Simulation summary

BaPtInSn2 (space group Imm2, #44), (001)-plane biaxial strain: +0.8% | DFT (PBEsol) | calculated Eg: 0.00 eV
BaAuSn2Ge (space group I4mm) | vdW-DF3-opt2 | cell volume per atom: 26.4 Å3/atom
GePbSi2C3Sn (space group Cm, #8) | PET-OMat-S (machine-learned potential) | bulk modulus K: 109 GPa
alpha-SrUO4 | N12 | εs: 21.7
D022 TiAl3 (space group I4/mmm) | r2SCAN meta-GGA | ΔHf: -0.44 eV/atom; vs measured: formation enthalpy = -145.6 kJ/mol (300 K)
Na3TaS2Se2 (space group Fmm2, #42) | DFT-LDA | cell volume per atom: 22.5 Å3/atom
NbNiPt2 (space group Pmmn, #59) | N12 | ΔHf: -0.62 eV/atom
AgCdAsS4 (space group I-4) | r2SCAN meta-GGA | calculated Eg (direct): 1.823 eV
BeMgZn2S4 (space group P-42m, #111) | BEEF-vdW | directionally averaged hole effective mass (harmonic mean): 0.560 m0 | GH: 33.93 GPa | Young's modulus (Voigt–Reuss–Hill average): 87.69 GPa | highest Gamma-point phonon wavenumber of the calculated cell: 466.3 cm-1 | alloy formation enthalpy from the P-43m parent compounds BeZn3S4 and BeMg3S4: 5.436 meV per atom | polycrystalline Poisson's ratio ν (Hill average): 0.292
Cd2C (space group Fm-3m, #225) | HSE06 hybrid DFT | cell volume per atom: 16.4 Å3/atom
SrAgSi (space group P63/mmc, #194) | HISS | density of electronic states g(E) within roughly 0.2 eV on either side of the Fermi level: 0.579 states/eV per atom
LaIrRh (space group Imma, #74) | r2SCAN+rVV10 | ΔHf: -0.75 eV/atom
fluorite-type NiSi2 | HSEsol | calculated Eg: 0.00 eV
GeBi2Se4 (space group R-3m) | HLE17 | calculated Eg (direct): 1.020 eV
PdAg3N (space group Pm-3m) | HSE12s+SOC | cell volume per atom: 15.4 Å3/atom
Sr2ZnO2Br2 (space group C2/m) | MACE-MPA-0 (machine-learned potential) | bulk modulus K: 42 GPa